Simulation summary

solid Fe(C5H4Cl)2 (C5H4Cl has SMILES Clc1cc[cH-]c1), molecular solid, space group: C2/c, formula units per primitive cell: 2; rev-vdW-DF2 (remark: this method missed its lab check on differences between like compounds; probably too high, as the crystal has no thermal expansion or disorder); sublimation entropy at 298 K and 1 bar 208 J/(mol K)
solid Pb(C6H12NS2)2 (C6H12NS2 has SMILES CCN(C(=S)[S-])C(C)C), molecular solid, space group: C2/c, formula units per primitive cell: 2; rev-vdW-DF2 (remark: this method missed its lab check on differences between like compounds; probably too high, as the crystal has no thermal expansion or disorder; a very soft mode may overstate the entropy and pressure); sublimation entropy at 298 K and 1 bar 261 J/(mol K)
sublimation Mg2(C9H20NSi)4(s) → Mg2(C9H20NSi)4(g) (C9H20NSi has SMILES C[Si](C)(C)[N-]C1CCCCC1), molecular crystal, SG P1̄, 1 f.u./primitive cell; rev-vdW-DF2 (remark: this method missed its lab check on differences between like compounds; probably too high, as the crystal has no thermal expansion or disorder; a very soft mode may overstate the entropy and pressure); sublimation entropy at 298 K and 1 bar 292 J/(mol K)
solid AlCe(OtBu)7, molecular crystal, space group R3, 1 formula unit per primitive cell; rev-vdW-DF2 (remark: this method missed its lab check on differences between like compounds; probably too high, as the crystal has no thermal expansion or disorder); sublimation entropy at 298 K and 1 bar 256 J/(mol K)
solid Cr(C10H14O)(CO)3 (C10H14O has SMILES CCOCCc1ccccc1), molecular solid, space group: P21/c, formula units per primitive cell: 4; rev-vdW-DF2 (remark: this method missed its lab check on differences between like compounds; probably too high, as the crystal has no thermal expansion or disorder); sublimation entropy at 298 K and 1 bar 232 J/(mol K)